rev-vdW-DF2 run on (101) face of α-cristobalite SiO₂ bearing 2.4 –OSi(CH3)3 and 2.4 –OH groups per square nanometer, band of the Hf-Cl stretch of Cl bonded to Hf (2 modes per cell) at the reacting site after the step O-H* + HfCl4 → O-HfCl3* + HCl, simulation cell of 1.6 nm² (remark: such values missed their lab check in r2SCAN+rVV10; one of several forms of this termination; the product may have lower forms; less sure, as it couples to atoms that were held) finished: ω_harm (intensity-weighted mean) = 377 cm⁻¹
PBEsol run on bare Ir(111), band of the antisymmetric Ir-O stretch of O bonded to three Ir (2 modes per cell) at the reacting site after the step OH* → O* + H* (earlier: OH is adsorbed alone), 1.0 nm² cell (remark: such values missed their lab check in r2SCAN+rVV10; the product may have lower forms) finished: ω_harm (intensity-weighted mean) = 367 cm⁻¹
HSE06 at r2SCAN's lattice run on cubic Y₂O₃, substitutional Si on the Y site next to substitutional N on the O site, charge +2, C1 symmetry, local vibrational mode: the 2nd highest of 5 (remark: its lab check passed, but had no case like this) finished: wave number within the harmonic approximation = 820 cm⁻¹
r2SCAN+rVV10 run on aminated monoclinic HfO2(001), with 3.8 bridging NH2 and 3.8 bridging OH per nm², band of the O-H stretch of hydrogen-bonded OH bonded to three Hf (one mode per cell) at the reacting site after the step N-H* + HfCl4 → N-HfCl3* + HCl, 1.1 nm² cell (remark: such values missed their lab check in r2SCAN+rVV10; the product may have lower forms) finished: wave number (harmonic) = 3532 cm⁻¹, harmonic frequency with H replaced by D = 2567 cm⁻¹